## In₃PdRh₂Y₃ (P6̄2m, no. 189)
PET-MAD-S 1.6 (machine-learned potential) results
second-order elastic constant C44: 51.91 GPa
Poisson's ratio (Hill): 0.352
speed of sound (longitudinal, polycrystalline): 4.101 km/s
polycrystalline transverse sound velocity: 1.962 km/s
ΘD (elastic): 237.3 K

## ScY₄As₅ (I4/m, no. 87)
PET-OMat-S (machine-learned potential) results
second-order elastic constant C44: 35.26 GPa
Poisson's ratio (Hill): 0.234
speed of sound (longitudinal, polycrystalline): 5.067 km/s
polycrystalline transverse sound velocity: 2.985 km/s
ΘD (elastic): 341.4 K

## 9R-BaGeO₃
rigid-ion Morse (force field) results
second-order elastic constant C44: 53.37 GPa
highest zone-center phonon frequency of the computed cell: 882.2 cm-1
Poisson's ratio (Hill): 0.276
speed of sound (longitudinal, polycrystalline): 5.870 km/s
polycrystalline transverse sound velocity: 3.265 km/s
ΘD (elastic): 458.4 K

## Mn4AlSnC2 (P-6m2)
DFT-r2SCAN results
remark: not the ground state; doubtful
second-order elastic constant C44: 53.43 GPa
Poisson's ratio (Hill): 0.251
speed of sound (longitudinal, polycrystalline): 5.340 km/s
polycrystalline transverse sound velocity: 3.078 km/s
ΘD (elastic): 440.0 K

## ZnHgMg₂Se₄ (I4̄2m, no. 121)
PET-OMat-S+D3(BJ) (machine-learned potential) results
second-order elastic constant C44: 23.87 GPa
Poisson's ratio (Hill): 0.352
speed of sound (longitudinal, polycrystalline): 3.823 km/s
polycrystalline transverse sound velocity: 1.825 km/s
ΘD (elastic): 206.8 K

## TiBa₂Se₄ (I4/mmm, no. 139)
PET-OMat-S (machine-learned potential) results
second-order elastic constant C44: 16.24 GPa
Poisson's ratio (Hill): 0.299
speed of sound (longitudinal, polycrystalline): 3.827 km/s
polycrystalline transverse sound velocity: 2.049 km/s
ΘD (elastic): 220.2 K

## AlSiO₃ (P3̄1m, no. 162)
MACE-MPA-0 (machine-learned potential) results
second-order elastic constant C44: 32.14 GPa
highest zone-center phonon frequency of the computed cell: 765.2 cm-1
Poisson's ratio (Hill): 0.286
speed of sound (longitudinal, polycrystalline): 8.588 km/s
polycrystalline transverse sound velocity: 4.700 km/s
ΘD (elastic): 690.5 K

## Zn₂Au₂La (I4/mmm, no. 139)
PET-MAD-S 1.6 (machine-learned potential) results
second-order elastic constant C44: 27.14 GPa
Poisson's ratio (Hill): 0.424